HSE gives the (100) AlGa2Fe6 surface (C2/m, no. 12) (5.9 Å slab) a net spin moment of 1.89 μB/atom.
GGA-PBEsol gives Mn6Cr2Zr3Hf (R3m, no. 160) a net spin moment of 0.33 μB/atom.
GGA-PBEsol predicts that cubic perovskite MnSrO3 has a net spin moment of 0.60 μB/atom.
r²SCAN gives inverse trirutile Cr2TeO6 a net spin moment of 0.67 μB/atom.
MGGAC predicts that RuI3 (P-31m, no. 162) has a net spin moment of 0.25 μB/atom.
HSE gives the (010) Co5FeZr6 surface (Cmmm, no. 65) (13.3 Å slab) a net spin moment of 0.38 μB/atom.
r²SCAN predicts that the (11-20) SnAuU surface (P6_3/mmc, no. 194) (10.0 Å slab) has a net spin moment of 1.07 μB/atom.
HSE predicts that MnMg2Se3 (Imm2, no. 44) (remark: not the ground state) has a net spin moment of 0.83 μB/atom.
r²SCAN gives PuCaO4 (R-3m, no. 166) a net spin moment of 0.33 μB/atom.
r2SCAN-L predicts that Rh3Cr (Pm-3m, no. 221) has a net spin moment of 0.37 μB/atom.
r²SCAN predicts that AlCoIrMn (F-43m, no. 216) has a net spin moment of 1.04 μB/atom.
HISS predicts that PdNi5Co6Fe4 (P1, no. 1) has a net spin moment of 1.76 μB/atom.
r²SCAN gives the (100) CrHfN surface (P4/nmm, no. 129) (6.2 Å slab) (remark: doubtful) a net spin moment of 0.05 μB/atom.
HSE12s gives the (11-20) Fe2LaSi surface (R3m, no. 160) (5.9 Å slab) a net spin moment of 1.35 μB/atom.
HSE predicts that TiYF6 (Fm-3m, no. 225) has a net spin moment of 0.12 μB/atom.
HLE16 gives the (10-10) surface of Rb2PuCl6 (P-3m1) (6.3 Å film) a net spin moment of 0.44 μB/atom.